DFT results

With HSE06, we obtain for a germanium monovacancy near the interface of Al₂O₃ with the (001) face of germanium (Al₂O₃/Ge(001) interface 1 at the upper face of the Ge, 3.3 Å deep in Ge, site with Ge coordination number 4) (remark: one site in one model; one charge is only metastable; not converged with the cell's size; this method missed its lab check) a vertical charge transition level above the Ge VBM (charge -2 → -3) of 0.83 eV, an energy gained by relaxing the defect in charge state -3 from the geometry of charge state -2 of 0.11 eV, a vertical charge transition level above the Ge VBM (charge -3 → -2) of 0.61 eV, an energy gained by relaxing the defect in charge state -2 from the geometry of charge state -3 of 0.11 eV and an offset ΔQ of the potential energy minima in the configuration coordinate diagram, -2/-3 of 2.7 amu^½ Å.
Calculations on a loss peak (mostly the O-H stretch of OH bonded to Si) in the infrared difference spectrum (after less before, reacting groups only, field normal to the surface, 20 cm-1 line width) of the step O-H* + HfCl4 → O-HfCl3* + HCl on Si₀.₅Ge₀.₅(100) with each dimer bearing OH at its Si end and H at its Ge end, on alternating sides from dimer to dimer along the row (supercell cross-section 1.2 nm²) with r²SCAN+rVV10 (remark: not checked against measurements; one random arrangement of the alloy; the product may have lower forms) yield an IR intensity loss per cell (equivalent single line of the same peak height) of 45 km/mol.
With HSE06, we obtain for Ni replacing Si in sinoite (Si₂N₂O) (charge -1, spin 3/2, about C1 symmetry, nucleus: O with 2 Si at 1.62 to 1.63 Å, 4.33 Å from the atom with the most spin) a smallest-magnitude principal value of the ¹⁷O hyperfine tensor of -0.33 MHz, a ¹⁷O principal hyperfine coupling constant (middle by magnitude) of -0.42 MHz, a ¹⁷O A-tensor eigenvalue of largest magnitude of -1.68 MHz and a core-polarization contribution to the ¹⁷O isotropic hyperfine coupling constant of 0.30 MHz.
With ωB97M-V/C-PCM//B3LYP-D4, we obtain for the aqueous reaction of water with the MoO₃ model cluster MoO₂(OH)-OMoO₂OH that breaks the Mo–O bond (1 extra explicit H2O, pure water, hydrolysis) (remark: this method missed its lab check; the metal has fewer neighbors than in many solids, so may react far more easily than its film; the metal may hold too few waters; ωB97M-V's barriers on metals are below measured ones; forms with a further bridge, which can be much lower, were left out) a maximum Gibbs energy rise from the reactants or any minimum to a later transition state at 25 °C of 47.9 kJ mol⁻¹ and a per-bond log10 TST rate (rate in s⁻¹) in water alone at T = 25 °C of 4.4.